{"compound": "AlIn2P3", "space_group": "Cc, No. 9", "method": "a search for surface states (r2SCAN)", "remark": "may differ on a face or cut of like energy", "computed in-gap extent of unoccupied surface states below the bulk CBM [eV]": 0.29, "computed in-gap extent of occupied surface states above the bulk VBM [eV]": 0.00, "computed total extent of surface states into the band gap [eV]": 0.29}
{"compound": "Ba2Ge3O10Si", "space_group": "C2/m, No. 12", "method": "a search for surface states (r2SCAN)", "computed in-gap extent of unoccupied surface states below the bulk CBM [eV]": 0.00, "computed in-gap extent of occupied surface states above the bulk VBM [eV]": 0.00, "computed total extent of surface states into the band gap [eV]": 0.00}
{"compound": "Ba2As2O7 (barium pyroarsenate)", "space_group": "Pnma, No. 62", "method": "a search for surface states (r2SCAN)", "computed in-gap extent of unoccupied surface states below the bulk CBM [eV]": 0.00, "computed in-gap extent of occupied surface states above the bulk VBM [eV]": 0.00, "computed total extent of surface states into the band gap [eV]": 0.00}
{"compound": "ZnAl2P2S", "space_group": "P3m1", "method": "a search for surface states (r2SCAN)", "computed in-gap extent of unoccupied surface states below the bulk CBM [eV]": 0.38, "computed in-gap extent of occupied surface states above the bulk VBM [eV]": 0.00, "computed total extent of surface states into the band gap [eV]": 0.38}
{"compound": "Ag2HgSiTe2Se2", "space_group": "C2", "method": "a search for surface states (r2SCAN+rVV10)", "remark": "may differ on a face or cut of like energy; a narrow gap among heavy atoms, without spin-orbit coupling", "computed in-gap extent of unoccupied surface states below the bulk CBM [eV]": 0.00, "computed in-gap extent of occupied surface states above the bulk VBM [eV]": 0.00, "computed total extent of surface states into the band gap [eV]": 0.00}